α-rhodium(III) oxide by PBEsol → harmonic average of the effective mass of holes over crystal directions 2.120 m_e